DFT results

Task: estimate the PW91 result for Pb3 Sn1 (space group P6_3/mmc, #194).
Answer: average DOS within approximately ±0.2 eV of the Fermi level 0.493 states/eV per atom

Q: What does PBE give for a (100)-oriented film of Li1 Ni1 P1 (thickness ≈ 8 Å, indices referred to the ordered cell, Ga substituted for the outermost Li)?
A: The average DOS within approximately ±0.2 eV of the Fermi level is 0.610 states/eV per atom.

Q: What does PBEsol give for a (100)-oriented Mo1 Nb1 surface (space group Cmmm, #65) (d_slab = 9.7 Å)?
A: The average DOS within approximately ±0.2 eV of the Fermi level is 1.313 states/eV per atom.

Q: What does r2SCAN give for the (001) surface of rock-salt InP (space group Fm-3m) (16.4 Å film)?
A: The average DOS within approximately ±0.2 eV of the Fermi level is 0.515 states/eV per atom.

Task: estimate the PBE result for a (0001)-oriented hcp lead surface (d_slab = 17.5 Å).
Answer: average DOS within approximately ±0.2 eV of the Fermi level 0.494 states/eV per atom

Task: estimate the PBEsol result for a (110)-oriented Ge2 Si2 Ti1 Zr1 surface (space group F222, #22) (d_slab = 8.8 Å).
Answer: average DOS within approximately ±0.2 eV of the Fermi level 0.614 states/eV per atom

Q: What does PBEsol give for a (0001)-oriented η-TiNi3 surface (space group P6_3/mmc, #194) (d_slab = 18.5 Å) (remark: doubtful)?
A: The average DOS within approximately ±0.2 eV of the Fermi level is 0.261 states/eV per atom.

Task: estimate the r2SCAN+D3(BJ) result for an ultrathin sheet of Hf1 Se2 Te2 Ti1 (space group Pm, #6) (1-layer).
Answer: average DOS within approximately ±0.2 eV of the Fermi level 0.302 states/eV per atom

Task: estimate the PBE result for a (100)-oriented Co1 Fe2 Ni1 surface (space group Imm2, #44) (d_slab = 7.4 Å).
Answer: average DOS within approximately ±0.2 eV of the Fermi level 0.910 states/eV per atom, spin polarisation in the vicinity of the Fermi level -71.00 % and maximum local spin moment 2.893 μ_B

Q: What does LDA give for a (110)-oriented B2 iron rhodium surface (d_slab = 8.4 Å)?
A: The average DOS within approximately ±0.2 eV of the Fermi level is 1.124 states/eV per atom, the spin polarisation in the vicinity of the Fermi level is -39.29 % and the maximum local spin moment is 3.090 μ_B.

Q: What does PBE give for the (110) surface of B2 TiCo (space group Pm-3m) (10.5 Å film)?
A: The average DOS within approximately ±0.2 eV of the Fermi level is 0.848 states/eV per atom, the spin polarisation in the vicinity of the Fermi level is 28.91 % and the maximum local spin moment is 0.807 μ_B.

Task: estimate the LDA result for Al2 Ga1 (space group C2/m, #12).
Answer: average DOS within approximately ±0.2 eV of the Fermi level 0.388 states/eV per atom

Task: estimate the PW91 result for a (111)-oriented film of cobalt (approximately 14 Å thick).
Answer: average DOS within approximately ±0.2 eV of the Fermi level 1.097 states/eV per atom, spin polarisation in the vicinity of the Fermi level -71.63 % and maximum local spin moment 1.763 μ_B

Q: What does PBE give for the (001) surface of Fe2NiO3 (space group I4/mmm) (19.5 Å film) (remark: doubtful)?
A: The average DOS within approximately ±0.2 eV of the Fermi level is 0.659 states/eV per atom, the spin polarisation in the vicinity of the Fermi level is -75.71 % and the maximum local spin moment is 3.432 μ_B.

Task: estimate the PBE result for a (111)-oriented α-iron surface (d_slab = 9.8 Å).
Answer: average DOS within approximately ±0.2 eV of the Fermi level 1.163 states/eV per atom, spin polarisation in the vicinity of the Fermi level 8.76 % and maximum local spin moment 2.803 μ_B

Q: What does PBEsol give for a (11-20)-oriented Cd1 Pb1 Sc4 surface (space group P-6m2, #187) (d_slab = 10.0 Å)?
A: The average DOS within approximately ±0.2 eV of the Fermi level is 1.431 states/eV per atom.

Q: What does r2SCAN give for the (11-20) surface of WC-type NbN (space group P-6m2) (8.9 Å film)?
A: The average DOS within approximately ±0.2 eV of the Fermi level is 0.540 states/eV per atom.

Q: What does PBE give for Sn2AsI (space group R-3m)?
A: The average DOS within approximately ±0.2 eV of the Fermi level is 0.124 states/eV per atom.

Q: What does PBEsol give for a (100)-oriented Ni5 Pd1 surface (space group C2/m, #12) (d_slab = 11.3 Å)?
A: The average DOS within approximately ±0.2 eV of the Fermi level is 1.755 states/eV per atom, the spin polarisation in the vicinity of the Fermi level is -79.00 % and the maximum local spin moment is 0.801 μ_B.

Q: What does PBEsol give for a (110)-oriented film of Ag1 Cd1 Li2 (approx. thickness 9 Å, Cu instead of the outermost Ag)?
A: The average DOS within approximately ±0.2 eV of the Fermi level is 0.532 states/eV per atom.

Task: estimate the PBEsol result for TiCrC2 (space group R-3m).
Answer: average DOS within approximately ±0.2 eV of the Fermi level 0.473 states/eV per atom and average vF 2.908 10⁵ m/s

Q: What does PBE give for a (110)-oriented film of Al1 Co2 Ga1 (approx. thickness 8 Å, Zn instead of the outermost Al)?
A: The average DOS within approximately ±0.2 eV of the Fermi level is 0.836 states/eV per atom, the spin polarisation in the vicinity of the Fermi level is -22.79 % and the maximum local spin moment is 0.296 μ_B.

Q: What does PBEsol give for a (11-20)-oriented La1 Sr1 surface (space group P-6m2, #187) (d_slab = 15.4 Å)?
A: The average DOS within approximately ±0.2 eV of the Fermi level is 1.798 states/eV per atom.

Q: What does PBEsol give for the (100) surface of LuNi2B2C (space group I4/mmm) (3.4 Å film)?
A: The average DOS within approximately ±0.2 eV of the Fermi level is 0.511 states/eV per atom.